At the rev-vdW-DF2 level, the reaction Ti(NH2)CpCl3* → TiCp(NH)Cl3* + H* on N/Ti-terminated TiN(100) (remark: this method missed its lab check) shows an intrinsic activation energy of the surface step, from the adsorbed reactant of 1.28 eV.
According to r²SCAN+rVV10//rev-vdW-DF2, decomposition of surface-bound cyclo[C(C(CH)(CH3))CHCHC(CH3)CHCH] to adsorbed cyclo[C(C(CH)(CH3))CHCHC(CH2)CHCH] and adsorbed H over Ru(10-11) (remark: the same calculation in rev-vdW-DF2 missed its lab check) has an intrinsic activation energy of the surface step, from the adsorbed reactant of 0.09 eV.
According to optB88-vdW//rev-vdW-DF2, the reaction MoO(EtCp)* → MoO* + (EtCp)* on Mo(110) (remark: the same calculation in rev-vdW-DF2 missed its lab check; the saddle has no imaginary mode on a rigid slab) has an intrinsic activation energy of the surface step, from the adsorbed reactant of 0.88 eV.
At the r²SCAN+rVV10//rev-vdW-DF2 level, *SiH2I → *SiH2 + *I on CoSi2(111) (Si-terminated) (remark: the same calculation in rev-vdW-DF2 missed its lab check; the top lies below the separated reactants or products) shows an intrinsic activation energy of the surface step, from the adsorbed reactant of -0.08 eV.
According to rev-vdW-DF2, the reaction MoH2Cp2* → MoHCp2* + H* on Si-terminated Mo3Si(110) (remark: this method missed its lab check) has an intrinsic activation energy of the surface step, from the adsorbed reactant of 0.38 eV and a transition-state energy relative to the gas-phase reactant of -1.05 eV.
At the rev-vdW-DF2 level, the reaction cyclo[CH(Si)CHCHCHCH]* → (Cp)* + Si* on Si-terminated C49-TiSi2(021) (axes a < c < b) (remark: this method missed its lab check) shows an intrinsic activation energy of the surface step, from the adsorbed reactant of 0.66 eV.
At the rev-vdW-DF2 level, the reaction CNH2* → NH2* + C* on Ni/Si-terminated NiSi(010) (axes b < a < c) (remark: this method missed its lab check) shows an intrinsic activation energy of the surface step, from the adsorbed reactant of 0.94 eV.
According to RPBE//rev-vdW-DF2, CH2OH(a) → CH2(a) + OH(a) on the tungsten (110) surface has an intrinsic activation energy of the surface step, from the adsorbed reactant of 0.21 eV.
At the r²SCAN+rVV10//rev-vdW-DF2 level, the elementary step CH3CH2CH* + * → CH3CH2C* + H* on Co(0001) (remark: the same calculation in rev-vdW-DF2 missed its lab check) shows an intrinsic activation energy of the surface step, from the adsorbed reactant of 0.21 eV.
According to RPBE//rev-vdW-DF2, the elementary step SiH3Cl* → SiH2Cl* + H* on the Si-terminated (210) surface of HfSi (cell with b < c < a) (remark: it probably has a faster way to split) has an intrinsic activation energy of the surface step, from the adsorbed reactant of 0.23 eV and a transition-state energy relative to the gas-phase reactant of -0.46 eV.
According to optB88-vdW//rev-vdW-DF2, the elementary step CH3CH2CH* + * → CH3CH2C* + H* on Rh(111) (remark: the same calculation in rev-vdW-DF2 missed its lab check) has an intrinsic activation energy of the surface step, from the adsorbed reactant of 0.04 eV.
According to rev-vdW-DF2, the reaction HMe-amd* → Me-amd* + H* on Si-terminated NiSi2(111) (HMe-amd: N,N'-dimethylacetamidine, Me-amd: N,N'-dimethylacetamidinate) (remark: this method missed its lab check) has an intrinsic activation energy of the surface step, from the adsorbed reactant of 0.75 eV and a transition-state energy relative to the gas-phase reactant of -0.69 eV.
At the optB88-vdW//rev-vdW-DF2 level, the elementary step CH2CHCH(CH2)O* + * → CH2CH(O)CHCH* + H* on Ir(111) (remark: the same calculation in rev-vdW-DF2 missed its lab check) shows an intrinsic activation energy of the surface step, from the adsorbed reactant of 0.66 eV.
According to rev-vdW-DF2, the reaction Al(CH3CH(CH2)CH3)2(CH3)* → Al(CH3CH(CH2)CH3)2* + CH3* on Al-terminated Al3Ta(110) (remark: this method missed its lab check; a bond is so stretched that an adsorbate may be little more than its pieces) has an intrinsic activation energy of the surface step, from the adsorbed reactant of 0.51 eV.
According to r²SCAN+rVV10//rev-vdW-DF2, the reaction Ni(Cp)* → Ni(cyclo[CCHCHCHCH])* + H* on Ni(111) (remark: the same calculation in rev-vdW-DF2 missed its lab check; the barrier may be too low, as DFT didn't follow the whole path) has an intrinsic activation energy of the surface step, from the adsorbed reactant of 0.69 eV.
At the RPBE//rev-vdW-DF2 level, HCO* → CO* + H* on the Mo/N-terminated β-Mo2N(001) surface shows an intrinsic activation energy of the surface step, from the adsorbed reactant of 0.34 eV.